{"formula": "YScO3", "sg": "P63cm", "case": "N on O's site, site 4b at 1/3 2/3 0.25", "xc": "r2SCAN with HSE06 band edges", "(3+/2+) defect level above the top of the valence band [eV]": 0.62, "(3+/2+) defect level below the bottom of the conduction band [eV]": 4.25, "(0/1-) defect level above the top of the valence band [eV]": 2.05, "(0/1-) defect level below the bottom of the conduction band [eV]": 2.83}
{"formula": "MgInAlTe4", "sg": "I-4", "case": "In antisite on the Mg site", "xc": "DD-RSH-CAM", "(1+/0) defect level above the top of the valence band [eV]": 2.07, "(1+/0) defect level below the bottom of the conduction band [eV]": 0.44, "(0/1-) defect level above the top of the valence band [eV]": 2.08, "(0/1-) defect level below the bottom of the conduction band [eV]": 0.43}
{"formula": "Ca6MgAl", "sg": "I4/mmm", "case": "(001) surface, ending in 2 Ca over 2 Ca and MgAl", "xc": "r2SCAN", "E_vac − EF [eV]": 2.83}
{"formula": "sillimanite (Al2SiO5)", "sg": "Pnma", "case": "substitutional Ti impurity at the Al site, 4c site (0.15, 0.25, 0.36)", "xc": "r2SCAN with HSE06 band edges", "(1+/0) defect level above the top of the valence band [eV]": 4.43, "(1+/0) defect level below the bottom of the conduction band [eV]": 2.64}